OsAg<sub>3</sub>I<sub>2</sub>F<sub>6</sub> (C2/m) / r²SCAN / energy above the convex hull 0.0 meV/atom / cohesive energy of the solid 3.39 eV per atom / ρ<sub>calc</sub> 5.89 g/cm3 / E<sub>form</sub> (SOC) -1.345 eV per atom
Zn<sub>9</sub>Ni<sub>4</sub>Y<sub>11</sub> (Cmmm) / r²SCAN / minimum Y–Ni interatomic distance 2.68 Å / d<sub>NN</sub>(Zn–Zn) 2.78 Å / minimum Ni–Zn interatomic distance 2.80 Å / minimum Y–Zn interatomic distance 3.02 Å
orthorhombic silicon diarsenide / HSE06 / computed electronic band gap 1.5 eV
Cu<sub>3</sub>YS<sub>3</sub> (P-31m) / r²SCAN / electron effective mass m<sub>n</sub>* (density of states) 2.5 m_e / effective density of states in the conduction band at 300 K 9.8e+19 cm^-3 / energy difference between the first and second conduction bands 0.03 eV / valence-band hole effective mass 0.65 m_e / hole density-of-states effective mass 1.2 m_e / valence-band effective DOS at 300 K 3.3e+19 cm^-3
Ta<sub>3</sub>S<sub>5</sub> (P1) / r²SCAN / 5d orbital population per Ta atom (occupied states) 4.0 / 3p orbital population per S atom (occupied states) 4.4 / centroid of the occupied S 3p PDOS (E<sub>F</sub> = 0) -4.79 eV
Ga<sub>2</sub>ZnTi<sub>6</sub> (C2/m) / r²SCAN / real part of the dielectric constant at a wavelength of 633 nm 4.2 / ε<sub>2</sub> at 633 nm 25
ThCr<sub>2</sub>NaO<sub>8</sub> (I-4m2) / r2SCAN+U shifted to the HSE06 gap / computed blueshift of the absorption onset from the bandgap 0.19 eV / threshold energy for direct absorption of 10 per micrometer 2.38 eV / 589 nm absorption coefficient due to k-conserving transitions 0.00 per μm / maximum theoretical PV efficiency for a 0.5-micrometer-thick absorber (direct absorption only) 10.4 %
elemental mercury (P6/mmm) / r²SCAN / Bader volume averaged over Hg sites 27.1 Å³